According to scalar-relativistic r2SCAN, an isolated He⁰–He⁰ atom pair (lowest electronic state found, spin-unrestricted) has a ⟨S^2⟩ at 0.6 Å separation of 0.00, a ⟨S^2⟩ at 0.7 Å separation of 0.00, a ⟨S^2⟩ at 0.8 Å separation of 0.00, a ⟨S^2⟩ at 0.9 Å separation of 0.00, a ⟨S^2⟩ at 1 Å separation of 0.00 and a ⟨S^2⟩ at 1.1 Å separation of 0.00.
At the optB86b-vdW on r2SCAN geometries level, Mn in solid solution in cubic Ta [Im$\bar{3}$m] (remark: the same calculation in r2SCAN missed its lab check; this route is in doubt) shows an equilibrium activation energy for diffusion by the interstitial mechanism, relative to its most stable site of 3.20 eV.
According to RPBE on rescaled rev-vdW-DF2 geometries, S incorporated at one Si lattice site in the surface plane of CoSi(100) with mixed Co–Si termination (S relaxes off the site) (remark: the same calculation in rev-vdW-DF2 missed its lab check on pure metals; the clean slab may be magnetic) has an energy to replace one silicon atom with sulfur, using gaseous H$_{2}$S minus H$_{2}$ as the source and solid silicon as the sink of 0.29 eV.
At the r2SCAN+rVV10 level, the reaction Cl(g) → Cl(surface) on Cl/NiAl(110) with 1.1 Cl atoms nm⁻² adsorbed on the originally clean surface (0.92 nm² cell) (remark: this method missed its lab check) shows a cumulative average reaction energy up to this coverage, starting from zero of -3.41 eV.
According to HSE06 (partly with r2SCAN force constants) + T-matrix and Boltzmann transport, Au on Ge's site in zinc-blende GeSi [F-43m] (ordered model, charge -1, no free-carrier scattering) (remark: the same calculation in r2SCAN missed its lab check on dopants that give free carriers; rough, as its electronic state depends on the k-points; the real, disordered material conducts heat much less well; the force constants are rough) has a k$_{L}$ (300 K, defect conc. 1e17 cm⁻³) of 129 W/m-K, a 300 K lattice thermal conductivity at a defect density of 1E18 cm-3 of 109 W/m-K, a 300 K lattice thermal conductivity at a defect density of 1E19 cm-3 of 69.8 W/m-K and a κ$_{latt}$(300 K) at a defect concentration of 1×10²⁰ cm⁻³ of 28.5 W/m-K.
At the harmonic transition-state theory on RPBE//rev-vdW-DF2 level, the elementary step CH$_{3}$CH(CH$_{3}$)NH* → CH$_{3}$CH(CH$_{3}$)N* + H* at the Ni/Si-terminated (111) surface of NiSi shows a log10 k$_{fwd}$ (s⁻¹) at 200 °C of 4.1, a log10 k$_{fwd}$ (s⁻¹) at 300 °C of 5.6, a log10 k$_{fwd}$ (s⁻¹) at 400 °C of 6.7 and a 300 °C reverse rate constant per site at unit coverages, log10(k/s⁻¹) of 4.3.
At the r2SCAN+rVV10 level, polar orthorhombic (Pca21) HfO2 with Sr on 6.25% of the cation sites and compensating vacancies on 3.12% of the O sites ((001) film at 0% biaxial strain, one quasi-random Hf30Sr2O62 cell, single domain, axis 1 the long one and 3 along the polarization as counted from fluorite) shows a clamped-ion e33 of 0.53 C/m², a relaxed-ion minus clamped-ion piezoelectric constant e33 of -1.92 C/m² and an elastic constant C33 without internal-strain relaxation of 426 GPa.
At the GGA-PBEsol level, the band of the bend of CH bonded to two C and Hf (mixed with the C-C stretch of CH bonded to two C and Hf; the highest in wavenumber of 6 such; 2 modes per cell) at the reacting site after the step Si-H* + HfCp(NMe2)3 → Si-Hf(C5H5)(NMe2)2* + HNMe2 on hydrogen-terminated silicon (100)-(2×1) with one hydrogen atom at each end of every dimer (1.2 nm² cell) (remark: not checked against measurements; the product may have lower forms; rough, from few k-points) shows an I$_{IR}$ per cell (in-plane, x + y) of 10 km/mol.
According to PBEsol ΔSCF on r2SCAN+rVV10 geometries, a Cl atom (in Cl3HHfLaO2; bonded to Hf; one of 2 alike) of the adsorbed product of the step La-O-H* + HfCl4 → La-O-HfCl3* + HCl (earlier: LaCp3 binds at O-H and loses Cp as CpH, then H2O replaces the grafted group's Cp with OH, releasing CpH (twice)) on SiO$_{2}$(101) (α-cristobalite, single SiOH: 4.9 nm⁻²) (coverage 0.61 per nm²) (remark: not checked against measurements; the product may have lower forms) has an E$_{B}$(Cl 2p3/2) − E$_{B}$(Cl 2p3/2, Cl bonded to Hf in HfCl$_{4}$ gas) of -1.60 eV.
At the r2SCAN+rVV10 level, Be-doped rocksalt ZnO with 16.7% of the cation sites substituted (stress-free, one quasi-random Zn40Be8O48 cell) shows a mean Zn charge state from Bader partitioning, positive for electron loss of 1.33 e, a mean Be charge state from Bader partitioning, positive for electron loss of 1.76 e and a mean O charge state from Bader partitioning, positive for electron loss of -1.40 e.
According to r²SCAN, a junction of two fcc Ir(111) electrodes with 3.5 N atoms per nm² between them (listed from the bottom up, close-packed rows parallel, the two leads aligned) (remark: an idealized interface) has a nitrogen net Bader charge per unit area of -3.2 e/nm².
According to r2SCAN+rVV10, Hf(OMe)4 adsorbed on Co(0001), with a full layer of H in fcc hollows (coverage 1.19 per nm², intact) (remark: not checked against measurements; counts from the monomer, though the vapour can be largely dimers) has an E$_{ads}$ (negative for stable adsorption) of -0.75 eV.
According to RPBE//rev-vdW-DF2, CH$_{3}$CH$_{2}$CHC adsorbed on the (131) surface of C54-phase TiSi$_{2}$ with mixed Si/Ti termination (lattice parameters a < b < c) (remark: the same calculation in rev-vdW-DF2 missed its lab check) has a formation energy relative to CH$_{4}$(g) and H$_{2}$(g) of 4.04 eV.
At the r²SCAN level, the Ti-Ti pair (Ti on Cu's site) in Cu [Fm-3m] (108-site supercell, 4.40 Å apart, on lattice sites 4.37 Å apart, sharing 2 host neighbours) shows a relaxation volume change ΔV$_{rel}$ on pairing of -0.2 Å³, a greatest distance moved by a host atom of 0.05 Å, a net Bader charge of titanium of 1.38 e, a shortest Ti-Cu interatomic distance of 2.56 Å and a Ti off-site displacement of 0.01 Å.
According to transition-state theory on optB88-vdW//r2SCAN+rVV10 (no better than guessing on published processes), the initial uptake of bis(ethylcyclopentadienyl)ruthenium after the inhibitor butanal (100 Pa; a full layer wherever it stays) on clean ruthenium (0001) versus OH-terminated amorphous TiO$_{2}$ (4.1 OH/nm²) (precursor at 10 Pa) (remark: r2SCAN+rVV10 missed its lab check on sticking probabilities; first steps on ideal surfaces, not a film's selectivity; one patch of a glass that a learned potential made; the limits are for a further step that takes 1 s or no time; this approach missed its lab check on selectivity; uptake on Ru(0001) is rough; uptake on TiO2 is rough) has a lower limit of log10 r$_{uptake}$(Ru(0001)) − log10 r$_{uptake}$(TiO$_{2}$) at 150 °C of -11.0 and an upper bound on log10 of the uptake-rate ratio, Ru(0001) to TiO$_{2}$, at 150 °C of 0.5.
At the transition-state theory on r2SCAN+rVV10 level, tetrakis(dimethylamido)hafnium adsorbed on a full inhibitor layer of C6H6 (bound by C6H6 → C6H6*; 2.5 per nm²), less one molecule per cell, on bare Ru(0001) (1.57 nm² cell, gas at 10 Pa) (remark: not checked against measurements; the inhibitors move aside, over an unknown barrier; with estimated vibrations) shows a log10 of the equilibrium fractional coverage by the intact molecule at 250 °C, ignoring reactions of -8.2.
At the rev-vdW-DF2 level, atomic N adlayer on Ni(111) (0.85 nm² cell) (remark: at best metastable in rev-vdW-DF2; lies above a mixture of thinner and denser layers in rev-vdW-DF2) shows a work function at a coverage of 16.5 per nm² of 7.35 eV and a q$_{Bader}$ per adsorbate (average, 16.5 nm⁻²) of -0.54 e.
According to GGA-PBEsol, orthorhombic LuPd$_{2}$Ge (lutetium palladium germanide) [Pnma] (r2SCAN structure, axes c < b < a) has an a-axis ρ₀λ figure of merit in the constant-mean-free-path approximation of 40.1 ×10⁻¹⁶ Ω m², a (ρ₀λ)_b, constant mean free path of 21.4 ×10⁻¹⁶ Ω m², a (ρ₀λ)_c, constant mean free path of 42.9 ×10⁻¹⁶ Ω m² and a product of bulk resistivity and electron mean free path ρ$_{0λ}$ (constant λ, conductivity averaged over directions) of 31.6 ×10⁻¹⁶ Ω m².
According to DLPNO-CCSD(T)/CBS//B3LYP-D4 plus ωB97M-V/SMD solvation, the aqueous cleavage of the Si-O bond of Si(OH)3-OC2H5 (a cluster model of deposited SiO2) by F⁻ (3 further explicit waters, etchant at 1 mol/L, associative path) (remark: this method missed its lab check) has a Gibbs free energy barrier at 25 °C (largest rise from the reactants or any preceding minimum) of 77.8 kJ mol⁻¹ and a log10 of the Eyring rate constant per bond (s⁻¹) at 25 °C and 1 M etchant of -0.8.
At the r2SCAN+rVV10 level, (0001)-oriented WZ AlN between two shorted SrMoO$_{3}$(001) electrodes terminated by MoO$_{2}$ planes (8 cation planes thick, cubic perovskite SrMoO3 strained to fit the film, single domain, at the interface that the polarization points away from) (remark: not checked against measurements; an electrode reconstructed; an interface reacted) shows a 2D density of Al(film)···Mo(electrode) close contacts of 12.0 per nm², a minimum d(Al–Mo) across the interface (film Al, electrode Mo) of 2.62 Å, an average Al(film)–Mo(electrode) contact distance of 3.09 Å, a 2D density of N(film)···Sr(electrode) close contacts of 2.7 per nm², a minimum d(N–Sr) across the interface (film N, electrode Sr) of 2.81 Å and an average N(film)–Sr(electrode) contact distance of 2.82 Å.
At the HISS level, Cl_O in amorphous In-Zn oxide (In:Zn = 2:1) (Fermi level at the conduction band minimum, against ½Cl2 and ½O2) (remark: a learned potential made the glass; not checked against measurements; some sites trap no further electrons) shows a σ of the defect formation energy E^f over all sampled sites for q = +1 of 0.41 eV.
According to r2SCAN-D4//ωB97X-D3(BJ), the gas-phase dissociative ionization e⁻ + OsH → Os + H⁺ + 2 e⁻ (remark: not checked against measurements) has a thermochemical onset at 0 K of 16.38 eV.
At the ωB97M-V//ωB97X-D3(BJ) level, gaseous Rh(C5Me5)(C2H4) (name: (ethylene)(pentamethylcyclopentadienyl)rhodium) shows a ΔE for cation relaxation from the neutral equilibrium structure of -0.41 eV and an energy of the optimised anion relative to the vertically formed anion of -0.36 eV.
At the rev-vdW-DF2//r2SCAN+rVV10 level, the reaction IiPr → C9H15N2* + H* (by C-H scission; IiPr = 1,3-diisopropylimidazol-2-ylidene) on clean Mo(110) surface (1.12 nm² cell) (remark: not checked against measurements) shows an annealed-surface reaction energy, separated reactants to adsorbed products of -3.87 eV.
According to G0W0 from r2SCAN + r2SCAN relaxation energies, the B interstitial in α-Ge (remark: an unsure finite-size correction; a lower state may be missing; the guest may have taken a host atom's site; spin-orbit coupling matters here, and is left out; a charge may not be stable; not converged with the cell's size; not checked against measurements) has a (0/+) donor level above the valence band of 0.55 eV.
At the r2SCAN with semicore states level, an O atom (bonded to 3 Ga at 1.87 to 1.93 Å) in amorphous mixed oxide of indium, gallium and zinc in the atomic proportions 2:2:1 (defect-free, quenched sample 8) (remark: such values missed their lab check; a learned potential made the glass) shows a nuclear quadrupole coupling constant C_Q of ¹⁷O of 5.98 MHz.
According to rev-vdW-DF2//r2SCAN+rVV10, the reaction [C5H7O2]* + Mo(NMe2)4 → NMe2* + [C5H7O2]Mo(NMe2)3* (Mo(NMe2)4 = tetrakis(dimethylamido)molybdenum) at a full inhibitor layer of acetylacetone (enol) (bound by Hacac → C5H7O2* + ½ H2; 2.7 per nm²), less one molecule per cell, on clean W(110) surface (1.48 nm² cell) (remark: not checked against measurements; from a constrained structure, not a true saddle) has an apparent barrier (transition state vs. separated reactants) of 1.61 eV.
At the r2SCAN+rVV10 level, the ligand transfer F* + SiCl2(CH3)2 → Cl* + SiFCl(CH3)2, which hands Cl to a top Al atom (originally bonded to 2 O and 2 F) on amorphous Al$_{2}$O$_{3}$ with 7.2 F/nm² (1.11 nm² cell) (remark: not checked against measurements; one patch of a glass that a learned potential made; the surface is metastable, as it has a lower form) shows a ΔE$_{ads}$ before reaction (negative if bound) of -0.76 eV, an energy change of reaction, separated reactants to products after desorption of -0.24 eV, a ΔE$_{rxn}$ (separated reactants → adsorbed products, before desorption) of -0.92 eV and a desorption energy of the product molecule of 0.68 eV.
At the r2SCAN+rVV10 level, wurtzite GaN with Mg on 12.5% of the cation sites and Hf on 12.5% of the cation sites (stress-free, one quasi-random Ga36Mg6Hf6N48 cell) (remark: not checked against measurements) shows an electromechanical coupling coefficient k_t² of 7.3 %.
At the HSE level, P on Si's site next to interstitial C in 4H-SiC [P63mc] (4H polytype, charge +1, spin 1, on the hexagonal site of Si, about Cs symmetry, nucleus: Si with 4 C at 1.82 to 1.90 Å, 2.56 Å from the atom with the most spin) shows an integrated spin magnetization in the atom's Voronoi volume of 0.034 electrons, a net s-electron spin within the atom's projector augmented-wave sphere of 0.006 electrons, a p contribution to the site's PAW-sphere spin magnetisation of 0.006 electrons and a N$_{d}$↑ − N$_{d}$↓ in the atom's PAW sphere of 0.015 electrons.
At the r2SCAN-D4//ωB97X-D3(BJ) level, the gas-phase DEA reaction VOBr + e⁻ → VO + Br⁻ (remark: not checked against measurements) shows a thermochemical onset at 0 K of 0.35 eV.
At the B2GP-PLYP-D3(BJ)//ωB97X-D3(BJ) level, gaseous Ti(NH2)(NMe2)2 (name: amidobis(dimethylamido)titanium) (remark: not checked against measurements; a ground state's spin is unsure; the ion is at best metastable) shows an adiabatic electron affinity E$_{ea}$ of -0.08 eV and a first VDE of the corresponding monoanion of 0.42 eV.